Calculated properties

a-InGaZnO4, 21 non-hydroxyl O atoms (those within 4 Å of the defect) at an O vacancy holding two H (charge +2; as one H on metal and a hydroxyl; the missing O was bonded to 2 In, 1 Ga and 1 Zn; nearest metals In at 2.0 Å, Zn at 2.1 Å, Ga at 2.3 Å, In at 2.8 Å and Zn at 3.2 Å) by r²SCAN (remark: not checked against measurements; a learned potential made the glass; without the cell's charged background, about 0.2 eV higher per unit of positive charge) => initial-state ⟨EB(defect) − EB(no defect)⟩ for the O 1s level of the same atoms 0.22 eV
monoclinic HfO2(001) on amorphous SiO2, model's 40 O atoms bonded to four Hf in the monoclinic HfO2 in a stack by PBEsol on HSE06 geometries (remark: atoms' shifts narrowly missed their lab check; one small model of the interface) => mean initial-state O 1s binding-energy shift (relative to the mean line inside the monoclinic HfO2) 0.24 eV, lowest initial-state O 1s binding-energy shift (relative to the mean line inside the monoclinic HfO2) -0.07 eV, highest initial-state O 1s binding-energy shift (relative to the mean line inside the monoclinic HfO2) 0.47 eV
amorphous In-Ga-Zn oxide (In:Ga:Zn = 2:1:1), 12 O atoms (those within 4 Å of the defect) at an O vacancy holding one H (charge +1; as H on metal; the missing O was bonded to 2 In and 1 Ga; nearest metals In at 2.1 Å, In at 2.1 Å, Ga at 2.8 Å, Zn at 3.7 Å and Ga at 3.9 Å) by r²SCAN (remark: not checked against measurements; a learned potential made the glass; includes a lasting rearrangement of the glass; without the cell's charged background, about 0.2 eV higher per unit of positive charge) => initial-state ⟨EB(defect) − EB(no defect)⟩ for the O 1s level of the same atoms 0.04 eV
In-Ga-Zn oxide (amorphous, 3:1:2 metal atomic ratio), 12 O atoms (those within 4 Å of the defect) at an O vacancy holding one H (charge +1; as H on metal; the missing O was bonded to 3 In; nearest metals In at 2.0 Å, In at 2.0 Å, In at 2.2 Å, Ga at 3.5 Å and Zn at 3.7 Å) by r²SCAN (remark: not checked against measurements; a learned potential made the glass; without the cell's charged background, about 0.2 eV higher per unit of positive charge) => initial-state ⟨EB(defect) − EB(no defect)⟩ for the O 1s level of the same atoms 0.22 eV